Computed values

Crystal; Symmetry; Case; Functional; Ionisation energy [eV]
(0001) rhombohedral SnTl₆Br₈ surface; R3̄, rhombohedral; -; r²SCAN+rVV10; 5.5
(120) monoclinic Ga₇Cu₈SbO₁₆ surface; C2/m, monoclinic; -; r2SCAN; 4.8
(001) tetragonal MgCu₂O₄ surface; I4₁/amd, tetragonal; -; r²SCAN+U; 6.1
BiInS2; P21/m; (11-1) surface; r²SCAN+rVV10; 5.1